bilayer of WSiGeN4 (N-Ge-N-W-N-Si-N from the bottom) on WSiGeN4 (N-Si-N-W-N-Ge-N from the bottom) midway between AbBcBbA BaAcAaB and AbBcBbA CbBaBbC stacking, stacking listed bottom to top, anions in uppercase / DFT (LDA) (remark: not checked against measurements) / energy relative to AbBcBbA BaAcAaB stacking 31.41 meV per unit cell / interlayer spacing between the facing atomic planes 2.988 Å